Relaxed structures from a DFT study of Cu on Ga's site at the threading edge (a-type) dislocation in GaN (P63mc)

They can include metastable forms and reference structures, such as a clean host or a free molecule. Learned potentials proposed many of the starting structures, and made any amorphous part.

The defect in the perfect supercell (CuGa335N336, charge -1, net moment 1 μB), relaxed in r2SCAN:
672
Lattice="17.5099 -19.2996 0 20.6935 19.2996 0 0 0 10.3674" pbc="T T T"
Cu 17.51 -17.461 0.006
N 15.913 -14.697 1.943
N 19.106 -14.697 1.943
N 22.289 -14.702 1.945
N 11.14 -11.946 1.948
N 14.322 -11.942 1.948
N 17.51 -11.944 1.944
N 20.697 -11.942 1.948
N 23.879 -11.946 1.948
N 9.55 -9.19 1.949
N 12.732 -9.187 1.949
N 15.917 -9.188 1.948
N 19.102 -9.188 1.948
N 22.287 -9.187 1.949
N 25.47 -9.189 1.95
N 7.959 -6.433 1.949
N 11.142 -6.432 1.95
N 14.326 -6.432 1.95
N 17.51 -6.432 1.95
N 20.694 -6.432 1.95
N 30.244 -6.434 1.95
N 6.368 -3.677 1.948
N 9.551 -3.676 1.949
N 28.652 -3.676 1.95
N 31.835 -3.678 1.948
N 1.595 -0.927 1.943
N 4.777 -0.92 1.944
N 7.96 -0.919 1.948
N 11.144 -0.919 1.95
N 27.06 -0.919 1.95
N 30.243 -0.919 1.948
N 33.426 -0.92 1.944
N 36.609 -0.926 1.943
N 3.191 1.839 1.943
N 6.373 1.839 1.948
N 9.554 1.839 1.949
N 28.649 1.838 1.949
N 31.831 1.839 1.948
N 35.012 1.839 1.943
N 7.962 4.596 1.948
N 27.059 4.595 1.95
N 30.242 4.596 1.948
N 33.424 4.597 1.945
N 9.552 7.353 1.95
N 28.651 7.352 1.949
N 17.509 10.107 1.95
N 20.693 10.107 1.95
N 23.877 10.107 1.95
N 27.06 10.108 1.95
N 15.917 12.863 1.949
N 19.101 12.863 1.948
N 22.285 12.863 1.948
N 25.47 12.863 1.949
N 17.508 15.618 1.948
N 20.693 15.619 1.945
N 23.879 15.618 1.948
N 17.51 -17.461 1.967
N 23.878 -6.432 1.95
N 27.061 -6.433 1.95
N 12.735 -3.676 1.95
N 15.918 -3.676 1.95
N 19.102 -3.676 1.951
N 22.285 -3.676 1.951
N 25.469 -3.676 1.95
N 14.327 -0.919 1.951
N 17.51 -0.919 1.951
N 20.693 -0.919 1.951
N 23.877 -0.919 1.951
N 12.736 1.838 1.95
N 15.919 1.838 1.951
N 19.102 1.838 1.951
N 22.285 1.838 1.951
N 25.467 1.838 1.95
N 11.144 4.595 1.95
N 14.327 4.595 1.951
N 17.51 4.594 1.951
N 20.693 4.594 1.951
N 23.876 4.594 1.951
N 12.735 7.352 1.95
N 15.918 7.351 1.951
N 19.101 7.351 1.951
N 22.285 7.351 1.95
N 25.468 7.351 1.95
N 11.143 10.109 1.95
N 14.326 10.108 1.95
Ga 14.331 -15.626 2.577
Ga 17.51 -15.63 2.562
Ga 20.688 -15.626 2.577
Ga 12.736 -12.868 2.584
Ga 15.918 -12.87 2.581
Ga 19.101 -12.87 2.581
Ga 22.283 -12.869 2.585
Ga 11.143 -10.11 2.587
Ga 14.326 -10.11 2.587
Ga 17.51 -10.113 2.585
Ga 20.694 -10.111 2.587
Ga 23.877 -10.11 2.587
Ga 27.06 -10.11 2.588
Ga 9.55 -7.352 2.588
Ga 12.734 -7.352 2.588
Ga 15.918 -7.354 2.587
Ga 19.101 -7.354 2.588
Ga 22.286 -7.353 2.588
Ga 25.469 -7.352 2.588
Ga 28.653 -7.352 2.588
Ga 4.774 -4.595 2.587
Ga 7.957 -4.594 2.587
Ga 11.141 -4.595 2.588
Ga 14.325 -4.596 2.588
Ga 17.509 -4.597 2.589
Ga 20.693 -4.596 2.589
Ga 23.878 -4.595 2.589
Ga 27.062 -4.595 2.588
Ga 30.246 -4.594 2.587
Ga 3.18 -1.836 2.58
Ga 6.363 -1.836 2.584
Ga 9.548 -1.837 2.587
Ga 12.733 -1.838 2.589
Ga 15.917 -1.839 2.589
Ga 19.102 -1.839 2.589
Ga 22.286 -1.838 2.589
Ga 25.47 -1.838 2.589
Ga 28.655 -1.837 2.587
Ga 31.841 -1.836 2.584
Ga 35.023 -1.836 2.58
Ga 1.585 0.923 2.562
Ga 4.771 0.921 2.58
Ga 7.957 0.92 2.587
Ga 11.142 0.919 2.588
Ga 14.326 0.919 2.589
Ga 17.51 0.919 2.59
Ga 20.694 0.919 2.59
Ga 23.877 0.919 2.589
Ga 27.062 0.919 2.588
Ga 30.246 0.92 2.587
Ga 33.432 0.921 2.58
Ga 36.618 0.923 2.562
Ga 6.364 3.676 2.585
Ga 9.549 3.676 2.587
Ga 12.734 3.676 2.589
Ga 15.918 3.676 2.59
Ga 19.102 3.676 2.59
Ga 22.285 3.676 2.589
Ga 25.47 3.676 2.589
Ga 28.654 3.676 2.587
Ga 31.839 3.676 2.584
Ga 7.958 6.433 2.587
Ga 11.142 6.433 2.588
Ga 14.326 6.433 2.589
Ga 17.51 6.433 2.589
Ga 20.694 6.433 2.589
Ga 23.877 6.433 2.589
Ga 27.061 6.433 2.588
Ga 30.245 6.433 2.587
Ga 12.734 9.19 2.589
Ga 15.918 9.191 2.589
Ga 19.102 9.191 2.589
Ga 22.285 9.191 2.588
Ga 25.469 9.19 2.588
Ga 28.653 9.19 2.588
Ga 14.327 11.947 2.588
Ga 17.511 11.948 2.587
Ga 20.694 11.948 2.587
Ga 23.876 11.948 2.587
Ga 27.06 11.947 2.588
Ga 15.92 14.705 2.587
Ga 19.103 14.707 2.584
Ga 22.284 14.707 2.584
Ga 20.694 17.467 2.577
N 14.324 -15.622 4.532
N 17.51 -15.621 4.529
N 20.695 -15.622 4.532
N 12.733 -12.865 4.538
N 15.917 -12.863 4.535
N 19.102 -12.863 4.535
N 22.287 -12.865 4.538
N 11.142 -10.108 4.54
N 14.325 -10.107 4.54
N 17.51 -10.108 4.539
N 20.694 -10.107 4.54
N 23.878 -10.108 4.541
N 27.061 -10.109 4.542
N 9.55 -7.352 4.541
N 12.734 -7.351 4.541
N 15.918 -7.351 4.541
N 19.102 -7.351 4.541
N 22.286 -7.351 4.542
N 25.469 -7.352 4.542
N 28.653 -7.352 4.542
N 4.776 -4.597 4.54
N 7.959 -4.595 4.541
N 11.143 -4.594 4.542
N 14.326 -4.594 4.542
N 17.51 -4.594 4.542
N 20.694 -4.595 4.542
N 23.877 -4.594 4.542
N 27.061 -4.595 4.542
N 30.244 -4.596 4.541
N 3.186 -1.84 4.535
N 6.368 -1.839 4.539
N 9.551 -1.838 4.541
N 12.735 -1.838 4.542
N 15.918 -1.838 4.543
N 19.102 -1.838 4.543
N 22.285 -1.838 4.543
N 25.468 -1.838 4.542
N 28.652 -1.838 4.541
N 31.835 -1.839 4.539
N 35.017 -1.84 4.535
N 1.594 0.918 4.529
N 4.778 0.918 4.535
N 7.961 0.919 4.54
N 11.144 0.919 4.542
N 14.327 0.919 4.543
N 17.51 0.919 4.543
N 20.693 0.919 4.543
N 23.876 0.919 4.543
N 27.059 0.919 4.542
N 30.242 0.919 4.54
N 33.425 0.918 4.535
N 36.61 0.918 4.529
N 6.369 3.677 4.538
N 9.552 3.676 4.541
N 12.735 3.676 4.542
N 15.918 3.676 4.543
N 19.101 3.676 4.543
N 22.285 3.675 4.543
N 25.468 3.676 4.542
N 28.651 3.676 4.541
N 31.834 3.677 4.538
N 7.96 6.434 4.541
N 11.143 6.433 4.542
N 14.326 6.433 4.543
N 17.51 6.432 4.543
N 20.693 6.432 4.543
N 23.876 6.432 4.542
N 27.06 6.433 4.542
N 30.243 6.434 4.54
N 12.734 9.19 4.542
N 15.918 9.189 4.542
N 19.101 9.189 4.542
N 22.285 9.189 4.542
N 25.468 9.189 4.542
N 28.652 9.19 4.541
N 14.326 11.946 4.542
N 17.509 11.946 4.541
N 20.693 11.945 4.541
N 23.877 11.946 4.541
N 27.061 11.946 4.541
N 15.917 14.702 4.54
N 19.101 14.702 4.538
N 22.285 14.702 4.538
N 20.693 17.459 4.532
Ga 17.51 -17.461 5.176
Ga 15.922 -14.708 5.173
Ga 19.098 -14.708 5.173
Ga 22.28 -14.707 5.176
Ga 14.328 -11.95 5.177
Ga 17.51 -11.952 5.177
Ga 20.691 -11.95 5.177
Ga 11.145 -11.949 5.178
Ga 23.874 -11.949 5.179
Ga 9.551 -9.191 5.18
Ga 12.735 -9.191 5.179
Ga 15.918 -9.193 5.179
Ga 19.101 -9.193 5.179
Ga 22.284 -9.192 5.179
Ga 25.468 -9.191 5.18
Ga 7.958 -6.433 5.179
Ga 11.142 -6.433 5.18
Ga 14.326 -6.434 5.18
Ga 17.51 -6.435 5.18
Ga 20.693 -6.435 5.18
Ga 23.877 -6.434 5.18
Ga 27.061 -6.433 5.18
Ga 30.245 -6.432 5.18
Ga 6.365 -3.674 5.178
Ga 9.549 -3.675 5.179
Ga 12.733 -3.676 5.18
Ga 15.918 -3.677 5.181
Ga 19.101 -3.677 5.181
Ga 22.285 -3.677 5.181
Ga 25.47 -3.676 5.181
Ga 28.654 -3.675 5.18
Ga 31.838 -3.674 5.179
Ga 1.59 -0.914 5.172
Ga 4.771 -0.917 5.177
Ga 7.956 -0.918 5.178
Ga 11.141 -0.919 5.18
Ga 14.325 -0.92 5.181
Ga 17.509 -0.92 5.181
Ga 20.694 -0.92 5.181
Ga 23.878 -0.919 5.181
Ga 27.063 -0.919 5.18
Ga 30.248 -0.918 5.179
Ga 33.432 -0.917 5.177
Ga 36.613 -0.914 5.172
Ga 3.178 1.837 5.173
Ga 6.363 1.837 5.177
Ga 9.549 1.838 5.179
Ga 12.733 1.838 5.181
Ga 15.918 1.838 5.181
Ga 19.102 1.838 5.181
Ga 22.286 1.838 5.181
Ga 25.47 1.838 5.181
Ga 28.655 1.838 5.179
Ga 31.84 1.838 5.177
Ga 35.025 1.837 5.173
Ga 7.956 4.594 5.179
Ga 11.141 4.595 5.18
Ga 14.325 4.595 5.181
Ga 17.51 4.595 5.181
Ga 20.694 4.595 5.181
Ga 23.878 4.595 5.181
Ga 27.062 4.595 5.18
Ga 30.247 4.594 5.178
Ga 33.433 4.593 5.176
Ga 9.549 7.351 5.18
Ga 12.734 7.352 5.181
Ga 15.918 7.352 5.181
Ga 19.102 7.353 5.181
Ga 22.285 7.353 5.181
Ga 25.469 7.352 5.18
Ga 28.654 7.352 5.18
Ga 11.142 10.109 5.18
Ga 14.326 10.11 5.181
Ga 17.51 10.111 5.18
Ga 20.694 10.111 5.18
Ga 23.877 10.11 5.18
Ga 27.061 10.109 5.18
Ga 15.919 12.868 5.179
Ga 19.102 12.869 5.179
Ga 22.285 12.869 5.179
Ga 25.468 12.868 5.179
Ga 17.512 15.627 5.177
Ga 20.694 15.629 5.176
Ga 23.876 15.627 5.177
N 17.51 -17.461 7.128
N 15.914 -14.702 7.121
N 19.105 -14.702 7.121
N 22.288 -14.703 7.129
N 11.141 -11.946 7.132
N 14.324 -11.944 7.129
N 17.51 -11.947 7.13
N 20.695 -11.945 7.129
N 23.879 -11.946 7.132
N 9.55 -9.19 7.133
N 12.733 -9.188 7.132
N 15.918 -9.189 7.132
N 19.102 -9.189 7.132
N 22.287 -9.188 7.132
N 25.47 -9.189 7.133
N 7.959 -6.433 7.133
N 11.142 -6.432 7.133
N 14.326 -6.432 7.133
N 17.51 -6.432 7.133
N 20.694 -6.432 7.134
N 23.878 -6.432 7.134
N 27.061 -6.433 7.134
N 30.244 -6.434 7.133
N 6.367 -3.677 7.132
N 9.551 -3.676 7.133
N 12.735 -3.676 7.134
N 15.918 -3.676 7.134
N 19.102 -3.676 7.134
N 22.285 -3.676 7.134
N 25.469 -3.676 7.134
N 28.652 -3.676 7.133
N 31.836 -3.677 7.132
N 1.592 -0.924 7.121
N 4.775 -0.919 7.13
N 7.96 -0.919 7.132
N 11.143 -0.919 7.133
N 14.327 -0.919 7.134
N 17.51 -0.919 7.135
N 20.693 -0.919 7.135
N 23.877 -0.919 7.134
N 27.06 -0.919 7.133
N 30.244 -0.919 7.132
N 33.428 -0.919 7.13
N 36.612 -0.924 7.121
N 3.187 1.84 7.121
N 6.37 1.839 7.129
N 9.553 1.838 7.133
N 12.736 1.838 7.134
N 15.919 1.838 7.135
N 19.102 1.838 7.135
N 22.285 1.838 7.135
N 25.467 1.838 7.134
N 28.65 1.838 7.132
N 31.833 1.839 7.129
N 35.016 1.84 7.121
N 7.961 4.596 7.132
N 11.144 4.595 7.134
N 14.327 4.595 7.134
N 17.51 4.594 7.135
N 20.693 4.594 7.135
N 23.876 4.594 7.134
N 27.059 4.595 7.133
N 30.242 4.596 7.132
N 33.425 4.597 7.128
N 9.552 7.353 7.133
N 12.735 7.352 7.134
N 15.918 7.351 7.134
N 19.101 7.351 7.134
N 22.285 7.351 7.134
N 25.468 7.351 7.134
N 28.651 7.352 7.133
N 11.143 10.109 7.134
N 14.326 10.108 7.134
N 17.509 10.107 7.133
N 20.693 10.107 7.133
N 23.877 10.108 7.133
N 27.06 10.108 7.133
N 15.917 12.864 7.132
N 19.101 12.864 7.132
N 22.285 12.864 7.132
N 25.469 12.864 7.132
N 17.509 15.62 7.129
N 20.693 15.619 7.128
N 23.878 15.62 7.129
Ga 14.331 -15.626 7.768
Ga 17.509 -15.625 7.794
Ga 20.688 -15.626 7.768
Ga 12.736 -12.868 7.769
Ga 15.918 -12.873 7.772
Ga 19.101 -12.873 7.773
Ga 22.283 -12.869 7.769
Ga 11.143 -10.11 7.771
Ga 14.326 -10.112 7.77
Ga 17.51 -10.114 7.771
Ga 20.693 -10.112 7.771
Ga 23.876 -10.11 7.771
Ga 27.06 -10.11 7.772
Ga 9.55 -7.352 7.771
Ga 12.734 -7.353 7.771
Ga 15.918 -7.355 7.771
Ga 19.101 -7.355 7.772
Ga 22.285 -7.353 7.772
Ga 25.469 -7.352 7.772
Ga 28.653 -7.352 7.772
Ga 4.773 -4.594 7.77
Ga 7.957 -4.594 7.771
Ga 11.141 -4.595 7.772
Ga 14.325 -4.596 7.772
Ga 17.509 -4.597 7.772
Ga 20.693 -4.596 7.773
Ga 23.878 -4.595 7.772
Ga 27.062 -4.595 7.772
Ga 30.247 -4.594 7.771
Ga 3.177 -1.835 7.772
Ga 6.362 -1.835 7.771
Ga 9.548 -1.837 7.771
Ga 12.733 -1.838 7.772
Ga 15.917 -1.839 7.773
Ga 19.101 -1.839 7.773
Ga 22.286 -1.839 7.773
Ga 25.47 -1.838 7.772
Ga 28.655 -1.837 7.772
Ga 31.841 -1.835 7.771
Ga 35.026 -1.835 7.772
Ga 1.59 0.919 7.793
Ga 4.769 0.922 7.772
Ga 7.956 0.92 7.771
Ga 11.141 0.919 7.772
Ga 14.326 0.919 7.773
Ga 17.51 0.918 7.773
Ga 20.694 0.919 7.773
Ga 23.878 0.919 7.773
Ga 27.062 0.919 7.772
Ga 30.247 0.92 7.771
Ga 33.434 0.923 7.772
Ga 36.613 0.92 7.793
Ga 6.364 3.675 7.769
Ga 9.549 3.676 7.771
Ga 12.733 3.676 7.772
Ga 15.918 3.676 7.773
Ga 19.102 3.676 7.773
Ga 22.285 3.676 7.773
Ga 25.47 3.676 7.772
Ga 28.654 3.676 7.771
Ga 31.839 3.675 7.769
Ga 7.957 6.432 7.771
Ga 11.142 6.433 7.772
Ga 14.326 6.433 7.773
Ga 17.51 6.433 7.773
Ga 20.693 6.433 7.773
Ga 23.877 6.433 7.772
Ga 27.061 6.433 7.772
Ga 30.246 6.432 7.771
Ga 12.734 9.19 7.772
Ga 15.918 9.191 7.772
Ga 19.102 9.191 7.772
Ga 22.285 9.191 7.772
Ga 25.469 9.19 7.772
Ga 28.653 9.19 7.771
Ga 14.327 11.948 7.772
Ga 17.511 11.948 7.771
Ga 20.694 11.949 7.771
Ga 23.877 11.948 7.771
Ga 27.06 11.948 7.771
Ga 15.921 14.706 7.771
Ga 19.103 14.707 7.769
Ga 22.285 14.707 7.769
Ga 20.694 17.467 7.768
N 14.32 -15.619 9.718
N 20.699 -15.62 9.718
N 17.509 -15.534 9.709
N 12.729 -12.863 9.722
N 22.29 -12.863 9.723
N 15.904 -12.844 9.721
N 19.115 -12.845 9.722
N 11.14 -10.107 9.724
N 14.321 -10.1 9.723
N 17.51 -10.104 9.723
N 20.699 -10.1 9.723
N 23.88 -10.107 9.725
N 27.062 -10.109 9.725
N 9.55 -7.352 9.725
N 25.47 -7.351 9.726
N 28.652 -7.353 9.726
N 12.733 -7.348 9.725
N 15.918 -7.349 9.725
N 19.102 -7.349 9.725
N 22.287 -7.348 9.725
N 4.78 -4.604 9.723
N 7.96 -4.596 9.724
N 11.143 -4.594 9.725
N 14.326 -4.594 9.726
N 17.51 -4.594 9.726
N 20.694 -4.594 9.726
N 23.878 -4.594 9.726
N 27.06 -4.595 9.726
N 30.243 -4.597 9.725
N 3.195 -1.861 9.721
N 35.009 -1.86 9.721
N 6.371 -1.84 9.723
N 9.553 -1.838 9.725
N 12.736 -1.838 9.726
N 15.918 -1.838 9.726
N 19.102 -1.838 9.726
N 22.285 -1.838 9.726
N 25.468 -1.838 9.726
N 28.65 -1.839 9.725
N 31.832 -1.84 9.723
N 1.667 0.873 9.709
N 4.799 0.92 9.722
N 7.969 0.919 9.723
N 11.147 0.919 9.725
N 14.328 0.919 9.726
N 17.51 0.919 9.727
N 20.693 0.919 9.727
N 23.875 0.919 9.726
N 27.056 0.919 9.725
N 30.234 0.919 9.723
N 33.404 0.92 9.722
N 36.536 0.875 9.708
N 6.373 3.679 9.723
N 9.554 3.677 9.725
N 12.736 3.676 9.726
N 15.919 3.676 9.726
N 19.101 3.675 9.727
N 22.284 3.675 9.726
N 25.467 3.676 9.726
N 28.649 3.677 9.725
N 31.83 3.679 9.722
N 7.962 6.435 9.724
N 11.144 6.433 9.726
N 14.327 6.432 9.726
N 17.51 6.432 9.726
N 20.693 6.432 9.726
N 23.876 6.432 9.726
N 27.059 6.433 9.725
N 30.241 6.435 9.724
N 12.734 9.189 9.726
N 15.918 9.188 9.726
N 19.101 9.188 9.726
N 22.285 9.188 9.725
N 25.468 9.189 9.725
N 28.652 9.19 9.725
N 14.324 11.944 9.725
N 17.509 11.944 9.725
N 20.693 11.943 9.724
N 23.877 11.944 9.724
N 27.062 11.944 9.725
N 15.913 14.695 9.723
N 19.101 14.697 9.722
N 22.286 14.697 9.722
N 20.694 17.453 9.718
Ga 15.929 -14.708 10.351
Ga 19.09 -14.709 10.351
Ga 22.28 -14.707 10.358
Ga 17.51 -11.953 10.355
Ga 11.143 -11.948 10.362
Ga 14.323 -11.943 10.36
Ga 20.696 -11.943 10.361
Ga 23.876 -11.948 10.362
Ga 9.55 -9.19 10.363
Ga 12.733 -9.188 10.363
Ga 15.918 -9.192 10.361
Ga 19.102 -9.192 10.361
Ga 22.287 -9.188 10.363
Ga 25.469 -9.19 10.364
Ga 7.958 -6.433 10.363
Ga 11.141 -6.432 10.363
Ga 14.326 -6.434 10.363
Ga 17.51 -6.435 10.363
Ga 20.693 -6.434 10.364
Ga 23.878 -6.432 10.364
Ga 27.061 -6.433 10.364
Ga 30.245 -6.433 10.363
Ga 6.365 -3.675 10.361
Ga 9.549 -3.675 10.363
Ga 12.734 -3.676 10.364
Ga 15.918 -3.677 10.364
Ga 19.101 -3.677 10.364
Ga 22.286 -3.677 10.365
Ga 25.47 -3.676 10.364
Ga 28.654 -3.675 10.363
Ga 31.838 -3.675 10.361
Ga 1.593 -0.908 10.351
Ga 4.769 -0.916 10.355
Ga 7.957 -0.918 10.361
Ga 11.141 -0.919 10.364
Ga 14.326 -0.919 10.364
Ga 17.51 -0.92 10.365
Ga 20.694 -0.92 10.365
Ga 23.878 -0.919 10.365
Ga 27.062 -0.919 10.364
Ga 30.247 -0.918 10.361
Ga 33.434 -0.916 10.355
Ga 36.611 -0.907 10.35
Ga 3.172 1.83 10.351
Ga 6.371 1.838 10.361
Ga 9.552 1.838 10.363
Ga 12.735 1.838 10.364
Ga 15.918 1.838 10.365
Ga 19.102 1.838 10.365
Ga 22.285 1.838 10.365
Ga 25.468 1.838 10.364
Ga 28.651 1.838 10.363
Ga 31.832 1.838 10.36
Ga 35.031 1.831 10.35
Ga 7.957 4.595 10.362
Ga 11.142 4.595 10.364
Ga 14.326 4.595 10.365
Ga 17.51 4.595 10.365
Ga 20.693 4.595 10.365
Ga 23.877 4.595 10.365
Ga 27.061 4.595 10.364
Ga 30.246 4.595 10.362
Ga 33.433 4.593 10.358
Ga 9.55 7.352 10.364
Ga 12.734 7.352 10.364
Ga 15.918 7.352 10.365
Ga 19.102 7.352 10.365
Ga 22.285 7.352 10.364
Ga 25.469 7.352 10.364
Ga 28.653 7.352 10.363
Ga 11.143 10.109 10.364
Ga 14.326 10.108 10.364
Ga 17.51 10.109 10.364
Ga 20.694 10.109 10.364
Ga 23.877 10.109 10.364
Ga 27.061 10.108 10.364
Ga 15.917 12.864 10.363
Ga 19.102 12.867 10.362
Ga 22.285 12.867 10.362
Ga 25.47 12.864 10.363
Ga 17.508 15.62 10.36
Ga 20.694 15.628 10.358
Ga 23.879 15.619 10.36
